Computed values

KNa4BiO5 in C2/m by HSE -> calculated least direct gap 2.53 eV
zircon-type PaGeO₄ by r²SCAN -> bulk modulus 177 GPa